gas-phase reaction SiH3F → SiH2F + H
functional: a collision-limit estimate on r2SCAN-D4//PBE0-D3(BJ) with Lindemann falloff
remark: not checked against measurements
log10 of the upper-bound rate coefficient in s⁻¹ (300 °C, 100 Pa N2 buffer gas): -20.1

gaseous Ge(iPr-amd)2, iPr-amd: N,N'-diisopropylacetamidinato
functional: ωB97M-V//PBE0-D3(BJ)
electronic ground-state spin multiplicity: 1

β-Si3N4 (0001) facet functionalized with NH2 at 6.0/nm² and NH at 6.0/nm², W atom (in F5W; bonded to 5 F, and to N of the surface) of the adsorbed product of the step N-H* + WF6 → N-WF5* + HF, 0.67 nm⁻² coverage
functional: r2SCAN on r2SCAN+rVV10 geometries
remark: the product may have lower forms
Bader effective charge of tungsten in the ground state: 3.19 e

gas-phase dissociation InCl(OMe)⁻ → In(OMe)⁻ + Cl
functional: ωB97M-V//ωB97X-D3(BJ)
remark: not checked against measurements
0 K dissociation energy: 4.88 eV

amorphous SiO2 with 4.1×10¹⁴ OH/cm², reaction Mo(CO)6 → Mo(CO)5* + CO at a full inhibitor layer of pivalic acid (bound by tBuCOOH + OH* → C5H9O2* + H2O; 2.8 per nm²), less one molecule per cell,, at a gas pressure of 10 Pa, in a 1.45 nm² simulation cell
functional: transition-state theory on r2SCAN+rVV10
remark: not checked against measurements; one patch of a glass that a learned potential made; the slab has a lower form; with estimated vibrations
log₁₀ of the net reaction rate per surface site (s⁻¹) at 150 °C, side reactions ignored: -9.0
log₁₀ of the net reaction rate per surface site (s⁻¹) at 250 °C, side reactions ignored: -7.2
log₁₀ of the net reaction rate per surface site (s⁻¹) at 350 °C, side reactions ignored: -6.0

SiFI3* ⟶ SiI3* + F* dissociation on the mixed Ru/Si-terminated (110) facet of RuSi (CsCl type)
functional: harmonic transition-state theory on RPBE//rev-vdW-DF2
remark: only an estimate, as no saddle converged; further bonds break past the saddle; the reactant is unbound in this method, so this means little
log10 of the rate constant of the forward reaction in s⁻¹ at 200 °C: 3.7
log10 of the rate constant of the forward reaction in s⁻¹ at 300 °C: 5.4
log10 of the rate constant of the forward reaction in s⁻¹ at 400 °C: 6.6

InGaZnO4 in P2/m, vacancy of Zn, Ga and Zn ordered in rows, charge -1, spin 1/2, about Cs symmetry, nucleus: Zn with 4 O at 1.96 to 2.02 Å, 4.39 Å from the atom with the most spin
functional: DD-PBE0 on HSE06 geometries
remark: this charge is never the stable one
⁶⁷Zn quadrupolar coupling constant CQ: 6.34 MHz
spin density integrated over the atom's Voronoi cell: 0.002 electrons

interstitial H near the interface of amorphous ZrO2 on amorphous Al2O3, 1.7 Å into the amorphous Al2O3 from interface 1, bonded to 1 O at charge +1, bonded to 1 Al at charge -1
functional: DFT-HSE06
remark: one site in one model; a metastable level; the H stays a proton, with its electrons on the stack's own atoms; this method missed its lab check
defect level (0/-1) above EV of a-Al2O3: 3.02 eV
trap level (0/-1) below EC of a-Al2O3: 2.41 eV

CCHCHCHCO adsorbed on the Pt (111) facet
functional: rev-vdW-DF2
remark: this method missed its lab check
formation energy relative to CH4(g), H2O(g) and H2(g): 5.43 eV

NaCl-type AlN with Sc substituting 27.1% of the cations, no applied stress, one SQS realization with cell contents Al35Sc13N48
functional: r2SCAN+rVV10
CN_eff(Al): 5.9
average bond length of Al: 2.059 Å
CN_eff(Sc): 5.9
average bond length of Sc: 2.153 Å
CN_eff(N): 5.8
average bond length of N: 2.080 Å

amorphous sp²-bonded BN, reaction B-N + HF → B-F + H-N of one molecule with one B-N bond, at one 1.44 Å bond picked as typical, with the attacked B bonded to 3 N, and the leaving N to 3 B at angles of 104° and 120° to the bond
functional: r2SCAN+rVV10
remark: the glass is a bond-switching model
calculated band gap at Γ of the host cell before the molecule is added: 2.60 eV

4H-carborundum, defect pair of an interstitial N atom and an interstitial H atom (N_i–H_i), 4H polytype, charge +1, Cs symmetry, local vibrational mode: the 2nd highest of 5, a bend or wag of H across its bond to C
functional: DFT-r2SCAN
KE(defect H)/KE(mode): 0.89
KE(defect N)/KE(mode): 0.08
kinetic energy fraction of the mode localized on a C neighbor at 1.09 Å from the defect H: 0.03
tilt of the defect H atom's oscillation direction away from the c-axis: 50 deg

one adsorbed Ir atom on an Ru(10-10) substrate
functional: DFT-PBEsol
ΔEex (exchange with a surface atom): -0.196 eV

polar orthorhombic (Pca21) ZrO2 with Al on 6.25% of the cation sites, Y on 6.25% of the cation sites and compensating vacancies on 3.12% of the O sites, stress-free, one quasi-random Zr28Al2Y2O62 cell
functional: r2SCAN+rVV10
remark: a more distorted form of the stress-free polar phase is lower
CN_eff(Al): 5.3
average bond length of Al: 1.918 Å
CN_eff(Zr): 6.4
average bond length of Zr: 2.133 Å
CN_eff(Y): 6.2
average bond length of Y: 2.251 Å

acid ionization [WO2(C2H4NO2)(OH)(H2O)](aq) ⇌ H⁺(aq) + [WO2(C2H4NO2)(OH)2]⁻(aq), ligand, in any protonation state: glycinate
functional: DLPNO-CCSD(T)/CBS//B3LYP-D4 plus ωB97M-V/SMD solvation with no outer waters and a literature proton hydration energy
remark: the same calculation in ωB97M-V/SMD missed its lab check; the method's mean absolute error on like measurements is 4.4 log units
acid ionization constant (pK_a) at 25 °C: 3.7

amorphous Al2O3 with 7.2×10¹⁴ OH/cm², reaction O-H* + AlMe2(OiPr) → O-AlMe2* + iPrOH (AlMe2(OiPr) = isopropoxodimethylaluminium) at a full inhibitor layer of acetylacetone (enol) (bound by Hacac + OH* → C5H7O2* + H2O; 3.6 per nm²), less one molecule per cell,, surface cell area 1.11 nm²
functional: optB88-vdW//r2SCAN+rVV10
remark: not checked against measurements; one patch of a glass that a learned potential made; the slab has a lower form
E(separated products) − E(separated reactants): -0.92 eV

the aqueous cleavage of the Al-N bond of [Al(OH)3-NH2]⁻ (a cluster model of AlN in an alkali) by acid hydrolysis with H3O⁺, 3 further explicit waters, etchant at 1 mol/L, hydrolysis
functional: DLPNO-CCSD(T)/CBS//B3LYP-D4 plus ωB97M-V/SMD solvation
remark: this method missed its lab check; includes the metal's uptake of water; the metal may hold too few waters
G(reactant complex) − G(separated reactants) at 25 °C: -105.4 kJ mol⁻¹
ΔG(separated reactants → TS) at 25 °C for Al–N rupture: -75.0 kJ mol⁻¹
Gibbs free energy of the product complex relative to the separated reactants at 25 °C: -119.1 kJ mol⁻¹

polar orthorhombic (Pca21) HfO2, (001) film at -3% biaxial strain, single domain, axis 1 the long one and 3 along the polarization as counted from fluorite
functional: DFT-PBEsol
remark: not checked against measurements
effective thin-film piezoelectric coefficient d33,f (substrate-clamped, along the surface normal): -0.98 pm/V

surface reaction AlH2Cl_ads → AlH2_ads + Cl_ads on single-crystal Mo(110)
functional: rev-vdW-DF2
remark: this method missed its lab check; no saddle, as the path falls straight to the products; the top lies below the separated reactants or products
maximum energy along the proposed reaction path, relative to the adsorbed reactant: -0.01 eV
apparent barrier along the proposed path, referenced to the gas-phase reactant: -3.10 eV

H-containing amorphous SiOCN (11 at.% H, simulated as Si40O40N18C10H14), reaction Si-O + H2O → Si-OH + H-O of one molecule with one Si-O bond, representative scissile bond of 1.62 Å, attacked Si center bearing 3 O and 1 N, departing O 2-fold coordinated by Si with a bond angle of 120°
functional: r2SCAN+rVV10
remark: the glass is a bond-switching model; the attacked bond doesn't fully break
ΔZPE‡ relative to the separated gas molecule and glass host: 0.02 eV
ZPE correction to the reaction energy (from the gas-phase molecule and pristine glass): 0.12 eV

AlMe2Cl adsorbed on GaN(0001), with three Cl for every four top Ga atoms, coverage 0.95 per nm², reacted: split into AlCH3Cl2 (with Cl from the surface, unbound) and CH3 (on Ga), 1 Al-C bond opened
functional: RPBE-D3//r2SCAN+rVV10
remark: not checked against measurements; the slab has an unscreened polarization field; counts from the monomer, though the vapour can be largely dimers; other products may be lower
energy of reactive adsorption from the gas phase, negative for exothermic adsorption: -0.84 eV

amorphous mixed oxide of indium, gallium and zinc in the atomic proportions 1:1:2, O atom (neighbours Zn at 1.98 Å (which has 4 O), Zn at 2.00 Å (4 O), In at 2.17 Å (6 O), In at 2.22 Å (6 O); 4.87 Å from the defect) at interstitial H (charge 0; as H on metal; nearest metals Zn at 1.7 Å, Zn at 2.0 Å, Ga at 2.6 Å, Ga at 3.3 Å and In at 3.3 Å)
functional: HSE06 on r2SCAN geometries
remark: a learned potential made the glass; the structure isn't a minimum in HSE06; this form is never the stable one in HSE06
¹⁷O isotropic hyperfine coupling constant: -8.1 MHz
smallest-magnitude principal value of the ¹⁷O hyperfine tensor: 0.8 MHz
¹⁷O hyperfine tensor eigenvalue of second-largest magnitude: 1.0 MHz
largest-magnitude principal value of the ¹⁷O hyperfine tensor: -25.9 MHz

H at an O vacancy site in amorphous Ga Zn oxide with Ga and Zn in the atomic ratio 2:1
functional: DFT-r2SCAN
remark: a learned potential made the glass; not checked against measurements
inter-site standard deviation of the lowest single-step barrier, metal-bound H to hydroxyl, charge +1: 0.31 eV
standard deviation over sites of the lowest single-hop migration barrier for H moving between metal atoms, charge state +1: 0.64 eV

amorphous In-Ga-Zn oxide (In:Ga:Zn = 1:1:4), O atom (bonded to 2 Ga and 2 Zn at 1.84 to 2.10 Å), defect-free, quenched sample 3
functional: LAK on r2SCAN geometries
remark: such values missed their lab check; a learned potential made the glass
¹⁷O quadrupolar coupling constant C_Q: 2.08 MHz